First-principles data

Al4CoRh2Ir (10-10) (R-3m, #166), 3.6 Å thick film by r2SCAN -> surface energy 2.41 J/m^2
BiCa4Te2I (100) (I4/mmm, #139), 15.8 Å thick film by PET-MAD-S 1.6 (machine-learned potential) -> surface energy 0.34 J/m^2
Sc2Ir6B (Fm-3m), (111) surface, 4.6 Å film by LDA (remark: doubtful: it includes the strain energy of another functional's geometry) -> surface energy 2.93 J/m^2
TiSi (010) (Cmcm, #63), 14.0 Å thick film by LDA (remark: doubtful: it includes the strain energy of another functional's geometry) -> surface energy 2.20 J/m^2
Hf2Sn (I4/mmm), (001) surface, 19.2 Å film by vdW-DF-C09 (remark: doubtful: it includes the strain energy of another functional's geometry) -> surface energy 3.00 J/m^2
V4Pt (R-3m), (10-11) surface, 3.5 Å film by r2SCAN -> surface energy 2.62 J/m^2
NaBGeO4 (100) (I-4, #82), 9.6 Å thick film by LAK (remark: doubtful: it includes the strain energy of another functional's geometry) -> surface energy 1.50 J/m^2
AgPtY (010) (Cmcm, #63), 14.3 Å thick film by MACE-MPA-0 (machine-learned potential) -> surface energy 1.29 J/m^2
Sn4AgSe5 (110) (I4/m, #87), 13.0 Å thick film by BLYP (remark: doubtful: it includes the strain energy of another functional's geometry) -> surface energy 0.11 J/m^2
Ti3Ga (Pm-3m), (111) surface, 6.9 Å film by HSE06 (remark: doubtful: it includes the strain energy of another functional's geometry) -> surface energy 2.12 J/m^2
Al2Ir3Mo (110) (P4/mmm, #123), 4.1 Å thick film by PBEsol -> surface energy 2.79 J/m^2
AgSr2 (100) (Pnma, #62), 8.8 Å thick film by r2SCAN -> surface energy 0.46 J/m^2